Calculated properties

crystal & space group & system & functional & ΔHf [eV atom⁻¹] \\
\hline
ordered MoS₀.₅Se₀.₅Te & Cm & two-dimensional structure, 1L & r2SCAN+D3(BJ) & -0.50 \\